Compound & Symmetry & Method & Result \\
\hline
YGaSn & P3m1 & r2SCAN & states at the Fermi level per eV per atom of its element (Y 4d) 0.077; states at the Fermi level per eV per atom of its element (Ga 4s) 0.006; states at the Fermi level per eV per atom of its element (Ga 4p) 0.022; states at the Fermi level per eV per atom of its element (Sn 5s) 0.004; states at the Fermi level per eV per atom of its element (Sn 5p) 0.034 \\
SrPdRuO6 & P312, No. 149 & r2SCAN & states at the Fermi level per eV per atom of its element (Sr 4d) 0.043; states at the Fermi level per eV per atom of its element (Pd 4d) 0.19; states at the Fermi level per eV per atom of its element (Ru 4d) 0.96; states at the Fermi level per eV per atom of its element (O 2p) 0.26 \\
La2Au4GaSn3 & P-4m2 & r2SCAN & states at the Fermi level per eV per atom of its element (La 5d) 0.57; states at the Fermi level per eV per atom of its element (La 4f) 0.12; states at the Fermi level per eV per atom of its element (Au 5d) 0.088; states at the Fermi level per eV per atom of its element (Ga 4s) 0.12; states at the Fermi level per eV per atom of its element (Ga 4p) 0.29; states at the Fermi level per eV per atom of its element (Sn 5s) 0.041 \\
La4In3Ge & Pmm2, No. 25 & r2SCAN & states at the Fermi level per eV per atom of its element (La 5d) 0.68; states at the Fermi level per eV per atom of its element (La 4f) 0.053; states at the Fermi level per eV per atom of its element (In 5s) 0.010; states at the Fermi level per eV per atom of its element (In 5p) 0.28; states at the Fermi level per eV per atom of its element (Ge 4s) 0.006; states at the Fermi level per eV per atom of its element (Ge 4p) 0.11 \\
MoMnGe & I4/mmm, No. 139 & r2SCAN & states at the Fermi level per eV per atom of its element (Mo 4d) 0.85; states at the Fermi level per eV per atom of its element (Mn 3d) 0.40; states at the Fermi level per eV per atom of its element (Ge 4s) 0.023; states at the Fermi level per eV per atom of its element (Ge 4p) 0.11 \\
Fe3Zn2 & P-1, No. 2 & r2SCAN & states at the Fermi level per eV per atom of its element (Fe 3d) 0.49; states at the Fermi level per eV per atom of its element (Zn 3d) 0.013 \\
HfPd2Au4 & C2/m, No. 12 & r2SCAN & states at the Fermi level per eV per atom of its element (Hf 5d) 0.28; states at the Fermi level per eV per atom of its element (Pd 4d) 0.10; states at the Fermi level per eV per atom of its element (Au 5d) 0.059 \\
Sc4RhAu3 & Pmmm, No. 47 & r2SCAN & states at the Fermi level per eV per atom of its element (Sc 3d) 0.73; states at the Fermi level per eV per atom of its element (Rh 4d) 0.50; states at the Fermi level per eV per atom of its element (Au 5d) 0.11 \\
CaMgRhIn3 & Pmma, No. 51 & r2SCAN & states at the Fermi level per eV per atom of its element (Ca 3d) 0.27; states at the Fermi level per eV per atom of its element (Rh 4d) 0.35; states at the Fermi level per eV per atom of its element (In 5s) 0.036; states at the Fermi level per eV per atom of its element (In 5p) 0.41 \\
V3C2As & P6_3/mmc, No. 194 & r2SCAN & states at the Fermi level per eV per atom of its element (V 3d) 1.17; states at the Fermi level per eV per atom of its element (C 2p) 0.085; states at the Fermi level per eV per atom of its element (As 4s) 0.026; states at the Fermi level per eV per atom of its element (As 4p) 0.14 \\
Sc2HfZrO & P4/mmm & r2SCAN & states at the Fermi level per eV per atom of its element (Sc 3d) 0.59; states at the Fermi level per eV per atom of its element (Hf 5d) 1.48; states at the Fermi level per eV per atom of its element (Zr 4d) 0.85; states at the Fermi level per eV per atom of its element (O 2p) 0.021 \\
Ba2LaRh & P4/nmm, No. 129 & r2SCAN & states at the Fermi level per eV per atom of its element (Ba 5d) 0.69; states at the Fermi level per eV per atom of its element (La 5d) 0.50; states at the Fermi level per eV per atom of its element (La 4f) 0.051; states at the Fermi level per eV per atom of its element (Rh 4d) 0.12 \\